DFT results

## N_O defect in amorphous InGaZnO4 with a low mass density of 5.24 g cm⁻³, at an O site originally bonded to Ga at 1.86 Å, Ga at 1.90 Å, Zn at 2.03 Å, Zn at 2.27 Å
DD-PBE0 results
remark: a learned potential made the glass; not checked against measurements, and a related check on crystals missed; a single hole may be bound too weakly; one site in one model; includes a lasting rearrangement of the glass
correlation energy U including structural relaxation: 0.30 eV

## interstitial carbon near the 4H-SiC(11-20)/SiO2 interface, 2.2 Å into the amorphous SiO2 from interface 1, bonded to 1 O + 1 Si at charge +2, bonded to 1 O + 2 Si at charge -2
DFT-r2SCAN results
remark: one site in one model; includes a wider rearrangement of the stack; the defect moves or rebonds away from this site; the same calculation in HSE06 missed its lab check
disproportionation energy U_eff for 2 D^q → D^(q+1) + D^(q−1), q = +1: 0.78 eV

## O interstitial defect in amorphous Ga2O3, at a site where it rests at charge 0 as a peroxide ion, with O bonded to Ga at 1.86 Å, Ga at 2.16 Å, and O bonded to Ga at 1.90 Å, Ga at 2.16 Å
HISS results
remark: a learned potential made the glass; not checked against measurements, and a related check on crystals missed; a single hole may be bound too weakly; one site in one model
correlation energy U including structural relaxation: -1.60 eV

## interstitial H near the interface of SiO2 on Si(110), 3.4 Å into the Si from interface 2, bonded to 2 Si at charge +1, bonded to 1 Si at charge -1
DFT-r2SCAN results
remark: one site in one model; its depth differs with its charge; the same calculation in HSE06 missed its lab check
disproportionation energy U_eff for 2 D^q → D^(q+1) + D^(q−1), q = 0: 0.15 eV

## O interstitial near the amorphous Al2O3/amorphous InGaZnO4 interface, 0.8 Å into the amorphous InGaZnO4 from interface 1, bonded to 1 O at charge +2, bonded to 1 Al + 1 Ga + 1 Zn at charge -2
DFT-r2SCAN results
remark: one site in one model; the same calculation in HSE06 missed its lab check
disproportionation energy U_eff for 2 D^q → D^(q+1) + D^(q−1), q = +1: 0.45 eV

## O-site N dopant in amorphous InGaZnO (In/Ga/Zn = 2/1/2), at an O site originally bonded to Ga at 1.94 Å, Zn at 1.98 Å, Zn at 1.99 Å, In at 2.22 Å
DFT-HSE06 results
remark: a learned potential made the glass; not checked against measurements, and a related check on crystals missed; a single hole may be bound too weakly; one site in one model; includes a lasting rearrangement of the glass
correlation energy U including structural relaxation: -0.42 eV

## O-site N dopant in amorphous InGaZnO (In/Ga/Zn = 1/3/2), at an O site originally bonded to Ga at 1.82 Å, Ga at 1.83 Å, Zn at 1.99 Å
DFT-HSE06 results
remark: a learned potential made the glass; not checked against measurements, and a related check on crystals missed; a single hole may be bound too weakly; one site in one model
correlation energy U including structural relaxation: 0.03 eV

## N on O's site in amorphous In-Ga oxide (In:Ga = 1:1), at an O site originally bonded to Ga at 1.88 Å, Ga at 1.90 Å, In at 2.18 Å
DFT-r2SCAN results
remark: a learned potential made the glass; not checked against measurements, and a related check on crystals missed; a single hole may be bound too weakly; one site in one model; may include the glass's own relaxation
correlation energy U including structural relaxation: -0.53 eV

## (O2)_i in a-InGaO (In:Ga = 2:1), at a site beside a void where it rests at charge 0 as a triplet O2 molecule, with O bonded to no metal, and O bonded to no metal
HSE06 (relaxed in HSE06) results
remark: a learned potential made the glass; not checked against measurements, and a related check on crystals missed; one site in one model
correlation energy U including structural relaxation: 0.74 eV